Simulation summary

Task: estimate the r2SCAN+rVV10 result for rutile TiO2 with 2 In for Ti and 1 Mo for Ti in 16 formula units (lowest arrangement found, stress-free, space group P1) (remark: not checked against measurements; the rutile cell can't hold a distortion that may lower it).
Answer: effective coordination number (ECN) of indium 6, greatest distance of any In atom from its ideal site 0.08 Å, mean distance between molybdenum and its coordinating neighbours 1.885 Å, minimum bond length around Mo 1.813 Å, effective coordination number (ECN) of molybdenum 5.4 and greatest distance of any Mo atom from its ideal site 0.16 Å

Task: estimate the r2SCAN+rVV10 result for rutile-type TiO₂ with 1 In on the Ti sublattice and 1 Cl on the O sublattice per 16-formula-unit cell (lowest arrangement found, stress-free, space group Cm) (remark: not checked against measurements; the rutile cell can't hold a distortion that may lower it).
Answer: effective coordination number (ECN) of indium 6, greatest distance of any In atom from its ideal site 0.08 Å, greatest distance of any O atom from its ideal site 0.26 Å and greatest distance of any Cl atom from its ideal site 0.19 Å